Simulation summary

We ran HSE06 on CsKSe in #62 and found that its calculated band gap is 3.19 eV.
When C$_{2}$H$_{2}$N$_{4}$O$_{3}$ in #14 is calculated with r2SCAN+rVV10, the B$_{0}$ is 22 GPa.
We ran r2SCAN on La$_{5}$Ag$_{4}$Zn in #123 and found that its average net Bader charge per La atom is 1.28 e, its average net Bader charge per Ag atom is -1.30 e and its average net Bader charge per Zn atom is -1.19 e.
When Zr5Zn3 in Cmmm is calculated with r2SCAN, the first-neighbor distance r(Zr–Zn) is 2.86 Å and the smallest zirconium–zirconium separation d$_{min}$ is 2.96 Å.
When Ag$_{2}$BeSiSe$_{4}$ in #82 is calculated with r2SCAN, the electric field gradient V$_{zz}$ at Be is 0.00 ×10²¹ V/m², the electric field gradient V$_{zz}$ at Si is -0.039 ×10²¹ V/m², the asymmetry parameter of the electric field gradient at Si is 0.00, the electric field gradient V$_{zz}$ at Se is 24.6 ×10²¹ V/m² and the asymmetry parameter of the electric field gradient at Se is 0.35.
We ran r2SCAN on NaAg$_{2}$AsO$_{4}$ in #121 and found that its energy above hull (E$_{hull}$) is 32 meV per atom, its cohesion energy is 3.73 eV atom⁻¹ and its D$_{calc}$ is 5.21 g/cm3.
When Ag$_{2}$MgP$_{2}$S$_{6}$ in #15 is calculated with r2SCAN, the CBM effective mass is 0.36 m₀.
We ran r2SCAN on face-centered cubic thulium and found that its unscreened free-electron (Drude) plasma energy is 4.40 eV, its lowest plasmon energy is 8.19 eV, its quasi-static Q$_{LSPR}$ (−ε$_{1}$/ε$_{2}$) at 633 nm is 0.09, its solar absorptance α$_{s}$ (opaque) is 43 %, its luminous transmittance T$_{lum}$ for a 10 nm thin film is 30 % and its mean imaginary part of the interband dielectric function from 800 to 2500 nm is 26.